We ran r2SCAN+D3(BJ) on 1T-TaS2 (under uniaxial strain of +2.4% in the [11-20] direction) and found that its density of states N(E) averaged over approximately EF ± 0.2 eV is 0.530 states/eV per atom, its average vF is 5.168 10⁵ m/s, its strain energy per atom is 5.285 meV per atom and its axial stress under uniaxial loading (tensile positive) is 3.561 GPa.
When CrNi2 [Immm] (on the lattice of MoNi2) is calculated with HISS, the density of states N(E) averaged over approximately EF ± 0.2 eV is 0.622 states/eV per atom and the average vF is 4.777 10⁵ m/s.
When CuSiSO2 [Pmc21, orthorhombic] (at a pressure of 4 GPa) is calculated with rVV10, the density of states N(E) averaged over approximately EF ± 0.2 eV is 0.344 states/eV per atom, the spin polarisation of the electronic states near the Fermi level is -50.08 % and the maximum atom-resolved spin moment is 0.226 μB.
When ZrRhPdAu [Pmmm, orthorhombic] is calculated with DFT (LDA), the density of states N(E) averaged over approximately EF ± 0.2 eV is 0.200 states/eV per atom and the average vF is 3.562 10⁵ m/s.